| crystal | space group | system | theory | remark | result |
|---|---|---|---|---|---|
| hexafluoroacetylacetone (enol) adsorbed on bare AlN(10-10) | - | coverage 1.08 per nm², reacted: split into C5H2O2F5 (on Al and N) and F (on Al), 1 O-H and 1 C-F bonds opened and 1 O-H bond formed | RPBE-D3//r²SCAN+rVV10 | not checked against measurements; other products may be lower | energy of reactive adsorption from the gas phase, negative for exothermic adsorption -4.64 eV |
| the aqueous equilibrium [WO2(H2PO4)(OH)(H2O)2] + H3PO4 ⇌ [WO(H2PO4)2(OH)2(H2O)] + H2O | - | ligand, in any protonation state: phosphate | r²SCAN-D4/SMD//B3LYP-D4 with 12 explicit outer waters | not checked against measurements, and ωB97M-V/SMD's mean absolute error on binding constants is 1.8 log units | log K_eq at 25 °C 0.2 |
| Si-terminated bare CoSi₂(111) surface (outermost trilayer Si-Co-Si) | - | O atom (in C2CoNO3; bonded to C; one of 2 alike) of reacted Co(CO)3(NO) (split into C2CoNO3 (on Co and Si) and CO (on Co)), coverage 0.91 per nm² | r²SCAN on r²SCAN+rVV10 geometries | other products may be lower | ground-state QTAIM charge of O -1.14 e; final-state partial charge on O from Bader analysis, including the charge of the core hole -0.72 e; increase in the adsorbate's Bader electron population with the core hole (an overestimate of the charge transfer) 0.77 |
| decomposition AlClI₂* → AlI₂* + Cl* over Al-terminated γ-TiAl(110) | - | - | r²SCAN+rVV10//rev-vdW-DF2 | the same calculation in rev-vdW-DF2 missed its lab check; the slab's lower magnetic state isn't used | activation energy from the adsorbed reactant 0.20 eV; transition-state energy relative to the gas-phase reactant -2.15 eV |
| Si(111):F (1 F per top Si) | - | etch step (*Si)3SiF + HCl(g) → (*Si)2SiClF + *SiH (HCl breaking the Si-Si back bond), 1.15 nm² cell | transition-state theory on HSE06-D3(BJ)//r²SCAN+rVV10 | r2SCAN+rVV10 missed its lab check on barriers | common logarithm of the rate in s⁻¹ per empty site for crossing the barrier from the gas at 1 Torr and 25 °C -26.9; common logarithm of the rate in s⁻¹ per empty site for crossing the barrier from the gas at 1 Torr and 250 °C -14.0; common logarithm of the rate in s⁻¹ per empty site for crossing the barrier from the gas at 1 Torr and 600 °C -7.0; log₁₀ of the surface reaction rate constant k (s⁻¹) from the adsorbed state at 25 °C -20.0 |
| gaseous CBr2⁺ | - | doublet, cation of: dibromomethylene | ωB97X-D3(BJ) | - | harmonic vibrational frequency of mode 1 of 3 (ascending order) 217 1/cm; harmonic vibrational frequency of mode 2 of 3 (ascending order) 577 1/cm; harmonic vibrational frequency of mode 3 of 3 (ascending order) 1098 1/cm |
| elementary step NbI₅* + SiI₃* → NbI₄* + SiI₄* on Si-terminated NbSi₂(10-12) | - | - | harmonic transition-state theory on RPBE//rev-vdW-DF2 | close to its periodic image, so may depend on the cell's size; further bonds break past the saddle | log₁₀(k_1/s⁻¹), forward step, per site with θ = 1 for each adsorbed reactant, T = 200 °C 3.6; log₁₀(k_1/s⁻¹), forward step, per site with θ = 1 for each adsorbed reactant, T = 300 °C 5.2; log₁₀(k_1/s⁻¹), forward step, per site with θ = 1 for each adsorbed reactant, T = 400 °C 6.3 |
| Si-rich hydrogenated amorphous silicon nitride (a-SiN:H, 13 at.% H, Si₅₂N₅₆H₁₆ supercell) | - | reaction Si-Si + H2O → Si-OH + H-Si of one molecule with one Si-Si bond, at one 2.6 Å bond picked for a low transition state, with the attacked Si bonded to 2 N and 2 Si, and the leaving Si to 1 N and 3 Si at angles of 109°, 112° and 126° to the bond, in the product | r²SCAN+rVV10 | the glass is a bond-switching model | atoms-in-molecules (AIM) charge on the Si undergoing attack 2.42 e; QTAIM charge of the leaving Si atom 1.58 e; Bader charge of the molecule-derived O -1.44 e; Bader charge of the transferred hydrogen -0.67 e |
| amorphous In-Ga-Zn oxide (In:Ga:Zn = 4:1:1) | - | O atom (bonded to 3 In and 1 Ga; to 2 In and 1 Ga without the defect; 3.72 Å from the defect) at interstitial H (charge +1; as a hydroxyl; nearest metals In at 2.7 Å, In at 2.8 Å, In at 2.9 Å, In at 3.0 Å and In at 3.1 Å) | LAK on r²SCAN geometries | such values missed their lab check; a learned potential made the glass; includes a lasting rearrangement of the glass | ¹⁷O QCC (C_Q) 3.22 MHz |
| heavily doped Ge (Fd-3m) with Ga substituting for 1.85% of the host atoms (8.1×10²⁰ cm⁻³) | - | periodic array of neutral dopants, at the undoped r2SCAN lattice, no spin-orbit coupling, conduction band edge taken at L | LAK on r²SCAN geometries | the same calculation in HSE06 missed its lab check | calculated shift in band-gap energy when the undoped host is given as many holes, balanced by a uniform negative background charge 0.004 eV; blue shift of the absorption edge of the undoped host at the same hole concentration in jellium 0.663 eV; optical mass m_opt with the acceptors replaced by host atoms and jellium at the same hole count 0.304 m0; unscreened ħω_p (undoped host, same hole concentration in jellium) 1.92 eV |
| α-quartz SiO2(0001) with 9.7 geminal silanols per nm² | - | recoil ejection of Si(OH)2 from the surface, kick along the outward normal to the group Si(OH)2 as a whole, which has 2 Si-O bonds to the surface and whose Si lies 1.00 Å below the highest atom, 1.44 nm² cell at 0 K | r²SCAN | - | mean length of its Si-O bonds to the surface (before the kick) 1.62 Å; mean Si-O bond length within the group (before the kick) 1.63 Å; mean O-H bond length within the group (before the kick) 0.980 Å; group Bader charge q_Bader before recoil 1.63 e; pre-kick Bader charge of the kicked Si 3.22 e; mean Bader charge on the bonded O neighbors before the kick -1.62 e |
| amorphous indium zinc oxide with an atomic In:Zn ratio of 1:3 | - | O atom (bonded to 2 In and 2 Zn; 3.20 Å from the defect) at an O vacancy (charge 0; the missing O was bonded to 2 In and 2 Zn; nearest metals Zn at 1.5 Å, In at 1.9 Å, In at 2.4 Å, Zn at 2.6 Å and Zn at 3.0 Å) | HSE06 on r²SCAN geometries | such values missed their lab check; a learned potential made the glass; it may ionize in a larger cell; includes a lasting rearrangement of the glass; the sign means little, as η is near 1 | ¹⁷O QCC (C_Q) -3.19 MHz |
| low-density amorphous InGaZnO₄ (4.75 g/cm³) | - | In atom (bonded to 5 O; 3.06 Å from the defect) at interstitial H (charge -1; as H on metal; nearest metals In at 1.8 Å, Ga at 2.8 Å, In at 3.1 Å, In at 3.1 Å and Zn at 3.2 Å) | r²SCAN | not checked against measurements; a learned potential made the glass; usually not the lowest form at this charge; without the cell's charged background, about 0.2 eV higher per unit of positive charge; with the core hole its sign may differ | initial-state In 1s core-level binding energy shift relative to the In average in the defect-free film 0.46 eV; defect-induced initial-state shift in the In 1s binding energy of the same atom -0.11 eV |
| baddeleyite-type HfO₂ | - | substitutional tin impurity at the hafnium site, neutral, 1e20 defects/cm³ | HSE06 (partly with r²SCAN force constants) + T-matrix and Boltzmann transport | the same calculation in r2SCAN missed its lab check; the host's anharmonic force constants fit less well than usual | mean phonon-defect scattering rate at 1.5 THz (mass perturbation only) 0.13 ns⁻¹; mean phonon-defect scattering rate at 2 THz (mass perturbation only) 0.46 ns⁻¹; mean phonon-defect scattering rate at 3 THz (mass perturbation only) 3.5 ns⁻¹; mean phonon-defect scattering rate at 4 THz (mass perturbation only) 15 ns⁻¹; mean phonon-defect scattering rate at 6 THz (mass perturbation only) 23 ns⁻¹; mean phonon-defect scattering rate at 8 THz (mass perturbation only) 33 ns⁻¹ |
| the reaction CFCO* → CF* + CO* on Rh(211) | - | - | r²SCAN+rVV10//rev-vdW-DF2 | not checked against measurements; the slab's lower magnetic state isn't used | ΔE_rxn (species adsorbed separately) -0.97 eV |
| gas-phase ion-pair formation e⁻ + SnMe3I → SnMe2I⁺ + CH3⁻ + e⁻ | - | - | CCSD(T)//ωB97X-D3(BJ) | not checked against measurements | thermodynamic energy threshold E_thr at 0 K 9.68 eV |
| Hf | P6₃/mmc, hexagonal | oxygen interstitial defect, under 1 bar each of H2O and H2, if no compound forms | PBEsol on rescaled r²SCAN geometries | the same calculation in r2SCAN missed its lab check on heats of solution; beyond the dilute limit, so only a formal value | base-10 logarithm of the solid solubility of oxygen at 100 °C in atoms per matrix atom 41.7; base-10 logarithm of the solid solubility of oxygen at 400 °C in atoms per matrix atom 22.2; base-10 logarithm of the solid solubility of oxygen at 800 °C in atoms per matrix atom 13.3 |
| amorphous In-Ga oxide (In:Ga = 1:1) | - | O atom (bonded to 1 In and 3 Ga; to 1 In and 2 Ga without the defect; 3.07 Å from the defect) at an O vacancy (charge +2; the missing O was bonded to 1 In and 2 Ga; nearest metals Ga at 1.8 Å, In at 2.3 Å, Ga at 2.7 Å, Ga at 2.8 Å and In at 3.2 Å) | HSE06 on r²SCAN geometries | such values missed their lab check; a learned potential made the glass; includes a lasting rearrangement of the glass | ¹⁷O QCC (C_Q) -3.02 MHz |
| (0001) face of ruthenium with 25% of its hcp hollows filled by oxygen in a 2×2 superstructure | - | surface Ru atom (bonded to 9 Ru, and to Cl of the adsorbate; 1.2 Å below the adsorbate-free surface's top heavy atom) beside intact adsorbed BCl3, coverage 0.99 per nm² | r²SCAN ΔSCF on r²SCAN+rVV10 geometries | its lab check passed, but had no case like this; at best metastable, as a reacted form is lower | Ru 3d5/2 core-level binding energy (CLBE, Fermi-level reference, aligned to one measured peak) 279.59 eV; Ru 3d5/2 chemical shift referenced to the substrate's own Ru 3d5/2 line -0.41 eV; initial-state term of ΔE_B(Ru 3d5/2) relative to the substrate line -0.36 eV; ΔBE_final(Ru 3d5/2) vs. substrate peak -0.05 eV |
| CH₃N/Cu(111) adsorption system | - | - | rev-vdW-DF2 | - | sum of net atomic Bader charges over the adsorbate -0.66 e; ΔΦ_ads at an area of 0.9 nm² per adsorbate -0.35 eV; highest harmonic wavenumber of the adsorbate 2963 1/cm |
| gas-phase dissociative electron attachment e⁻ + IrMeCl2 → IrMeCl⁻ (rearranged) + Cl | - | - | r²SCAN-D4//ωB97X-D3(BJ) | not checked against measurements; a ground state's spin is unsure | thermodynamic energy threshold E_thr at 0 K 1.43 eV |
| reaction MoCp(CO)2(NO)(g) + 14/5 CH3OH(g) → Mo(s) + 3/5 CpH(g) + 29/5 HCHO(g) + HCN(g) | - | - | ωB97M(2) with measured sublimation enthalpies | the same calculation in ωB97M-V missed its lab check | enthalpy of reaction at 298 K 4.16 eV |
| amorphous gallium zinc oxide with an atomic Ga:Zn ratio of 1:2 | - | O atom (bonded to 4 Zn; 3.11 Å from the defect) at an O vacancy (charge +2; the missing O was bonded to 4 Zn; nearest metals Zn at 2.1 Å, Zn at 2.4 Å, Zn at 2.5 Å, Zn at 2.9 Å and Ga at 3.0 Å) | LAK on r²SCAN geometries | such values missed their lab check; a learned potential made the glass; includes a lasting rearrangement of the glass; the sign means little, as η is near 1 | ¹⁷O QCC (C_Q) -2.28 MHz |
| amorphous Si₃N₄ film surface with NH₂ and NH site densities of 4.3 and 4.3 nm⁻², respectively | - | reaction N-H* + MoCl5 → N-MoCl4* + HCl at a full inhibitor layer of benzenethiol (bound by PhSH + NH2* → C6H5S* + NH3; 3.4 per nm²), less one molecule per cell,, 1.16 nm² cell, gas at 10 Pa | transition-state theory on HSE06-D3(BJ)//r²SCAN+rVV10 | not checked against measurements; from a constrained structure, not a true saddle; its edge-sharing tetrahedra may be unusually reactive; one patch of a glass that a learned potential made; the slab has a lower form; with estimated vibrations | activation energy for reaction out of the adsorbed state from the Arrhenius equation at 400 °C 0.42 eV; log10[k(400 °C)/s⁻¹] for the adsorbed precursor state reacting 10.0; log10 of the reaction probability at 400 °C 0.0 |